- Ra2LuTaO6 [Fm-3m]: DFT-r2SCAN oxygen 2p occupation number per atom 5.1, oxygen 2p band centre (filled states only, valence band top at zero) -1.73 eV
- Ti6PdZn [Pm-3]: DFT-r2SCAN titanium 3d occupation number per atom 3.0, E_F-referenced center of mass of the occupied Ti 3d partial DOS -1.23 eV, palladium 4d occupation number per atom 9.1, E_F-referenced center of mass of the occupied Pd 4d partial DOS -3.91 eV, zinc 3d occupation number per atom 9.9, E_F-referenced center of mass of the occupied Zn 3d partial DOS -7.16 eV
- LaBi [Fm-3m]: r2SCAN+rVV10 lanthanum 5d occupation number per atom 1.9, lanthanum 4f occupation number per atom 0.2, E_F-referenced center of mass of the occupied La 4f partial DOS -1.15 eV, bismuth 6s occupation number per atom 1.6, E_F-referenced center of mass of the occupied Bi 6s partial DOS -10.20 eV, bismuth 6p occupation number per atom 3.7
- La3Cu2In4 [C2/m]: DFT-r2SCAN indium 5s occupation number per atom 1.1, E_F-referenced center of mass of the occupied In 5s partial DOS -5.80 eV, indium 5p occupation number per atom 2.2, E_F-referenced center of mass of the occupied In 5p partial DOS -2.08 eV
- ScAuGe [P63mc]: DFT-r2SCAN germanium 4p occupation number per atom 3.4, E_F-referenced center of mass of the occupied Ge 4p partial DOS -4.00 eV
- Mo3O4(PO4)3 [P-1]: r2SCAN+U molybdenum 4d occupation number per atom 3.4, molybdenum 4d band centre (filled states only, valence band top at zero) -5.50 eV, phosphorus 3p occupation number per atom 1.0, phosphorus 3p band centre (filled states only, valence band top at zero) -6.65 eV, oxygen 2p occupation number per atom 4.8, oxygen 2p band centre (filled states only, valence band top at zero) -4.26 eV
- Cs3InO3 [P21/c]: r2SCAN+rVV10 cesium 5p occupation number per atom 5.9, cesium 5p band centre (filled states only, valence band top at zero) -7.67 eV, indium 5s occupation number per atom 0.7, indium 5s band centre (filled states only, valence band top at zero) -4.30 eV, indium 5p occupation number per atom 0.9, indium 5p band centre (filled states only, valence band top at zero) -1.95 eV
- B1 ZrN: DFT-r2SCAN zirconium 4d occupation number per atom 2.4, E_F-referenced center of mass of the occupied Zr 4d partial DOS -4.29 eV, nitrogen 2p occupation number per atom 4.1, E_F-referenced center of mass of the occupied N 2p partial DOS -5.35 eV